Calculated properties

formula; symmetry; functional; shear modulus μ [GPa]; Young's modulus of elasticity [GPa]; lateral contraction ratio ν; crystallographic density Dx [g/cm³]; bulk modulus [GPa]; universal elastic anisotropy index
Sr₅As₂OSe; Cmc2₁, orthorhombic; r2SCAN+rVV10; 21.6; 55.1; 0.27; 4.44; 38.6; 0.85
iron hafnium telluride (FeHf₈Te₆); Pmmn, orthorhombic; DFT (r2SCAN); 40.0; 99.7; 0.25; 9.95; 65.2; 0.23